Calculated properties

[PBEsol+DMFT at 600 K with a fixed double counting, paramagnetic] CaZrMn4Si4 (P4/mmm): gap in the paramagnetic DMFT spectral function = 0.0 eV, largest DMFT instantaneous local moment m_inst along the spin quantisation axis = 2.69 μ_B, maximum persistent local magnetic moment along one axis in the paramagnetic state (DMFT) = 2.10 μ_B
[r2SCAN+DMFT at 600 K with a fixed double counting, paramagnetic] Ni₂MnGa (I4/mmm): gap in the paramagnetic DMFT spectral function = 0.0 eV, largest DMFT instantaneous local moment m_inst along the spin quantisation axis = 3.61 μ_B, maximum persistent local magnetic moment along one axis in the paramagnetic state (DMFT) = 3.42 μ_B [measured: Ni2MnGa (phase not stated): band gap 0 eV (metallic, no gap)]
[PBEsol+DMFT at 600 K with a fixed double counting, paramagnetic] Fe₂ReAl (P4/mmm): gap in the paramagnetic DMFT spectral function = 0.0 eV, mass renormalisation factor within DMFT = 2.61, Sommerfeld constant per formula unit calculated within DMFT = 41.5 mJ/(mol K²), largest DMFT instantaneous local moment m_inst along the spin quantisation axis = 1.95 μ_B, maximum persistent local magnetic moment along one axis in the paramagnetic state (DMFT) = 1.00 μ_B
[r2SCAN+DMFT at 600 K with a fixed double counting, paramagnetic] ScNi₄Au (F-43m): gap in the paramagnetic DMFT spectral function = 0.0 eV, mass renormalisation factor within DMFT = 1.48, Sommerfeld constant per formula unit calculated within DMFT = 15.2 mJ/(mol K²), largest DMFT instantaneous local moment m_inst along the spin quantisation axis = 0.98 μ_B, maximum persistent local magnetic moment along one axis in the paramagnetic state (DMFT) = 0.12 μ_B